{"compound": "La6BiSb3Te2", "space_group": "P-1", "system": "potassium substitutional on lanthanum (KLa) (next to 1 Bi, 3 Sb and 2 Te), sublattice concentration 1/18", "method": "MACE-MPA-0 (machine-learned potential)", "ΔE_sub [eV]": 1.58}
{"compound": "Rh8Ni", "space_group": "I4/mmm", "system": "(110)-oriented surface, film thickness 16.9 Å", "method": "r²SCAN+rVV10", "specific surface energy [J m⁻²]": 2.98}
{"compound": "Cs2WOBr3Cl2", "space_group": "Fmm2", "method": "PBEsol", "remark": "doubtful: the average over energy may be far from the value at the Fermi level itself, and can even change the other way", "density of states within about 0.4 eV of the Fermi energy [states/eV per atom]": 0.283}
{"compound": "PdGaF6", "space_group": "P-1", "system": "(010)-oriented surface, film thickness 3.7 Å", "method": "PBEsol", "calculated band gap [eV]": 0.00}